Calculated properties

DFT-HSE06 run on PdMo4Si5 (P4/mmm) finished: formation energy from the elements = -0.1 eV per atom
RPA@r²SCAN run on RuIr3 (P4/mmm) finished: formation energy from the elements = 0.0 eV per atom
DFT-HSE06 run on Zn4CsP2As (P4/mmm) finished: formation energy from the elements = -0.4 eV per atom
DFT-HSE06 run on Zn5AlV2 (C222) finished: formation energy from the elements = -0.1 eV per atom
RPA@r²SCAN run on beta-V2N (P-31m) finished: formation energy from the elements = -1.0 eV per atom [measured: formation enthalpy -264.5 kJ/mol (298 K)]
AM05 run on Sc2GeSe (R-3m) finished: formation energy from the elements = -1.3 eV per atom
DFT-PBEsol run on BaCu2InS4 (I222) finished: formation energy from the elements = -0.8 eV per atom
DFT-HSE06 run on Al2CuNiCo (P3m1) finished: formation energy from the elements = -0.1 eV per atom